hydroxylated m-HfO2(-111) slab with 2.3 singly coordinated and 2.3 bridge-bonded OH groups per nm² of surface, surface Hf atom (bonded to 6 O, and to Cl of the adsorbate; 1.8 Å below the adsorbate-free surface's top heavy atom; one of 2 alike) beside intact adsorbed GaCl3, adsorbate coverage of 0.76 per nm²; r2SCAN ΔSCF on r2SCAN+rVV10 geometries (remark: its lab check passed, but had no case like this; its calibration, in a metal, may not carry over; less sure for a transition metal in a compound); core-level Hf 4f7/2 binding energy (from the vacuum level of the adsorbate-free surface, calibrated to one measured line) 21.42 eV